[GFN1-xTB (tight binding)] fluorite-type CoSi2, +1% (110) biaxial strain: energy relative to the unstrained cell = 1.742 meV/atom, mean in-plane stress, positive in tension = 1.855 GPa
[PBEsol] PbTiF6 in Fm-3m, +3% uniaxial strain along [001], other dimensions held: energy relative to the unstrained cell = 6.376 meV/atom, uniaxial stress, positive in tension = 3.079 GPa
[LDA] CGe2Si5 in I-42m, +1.5% shear deformation between [110] and [001]: energy relative to the unstrained cell = 1.146 meV/atom, shear stress = 1.431 GPa
[PBEsol+D3(BJ)] magnesium zinc oxide MgZnO2 in P4/mmm, uniaxial [110] strain of +0.5%: energy relative to the unstrained cell = 0.222 meV/atom, uniaxial stress, positive in tension = 1.550 GPa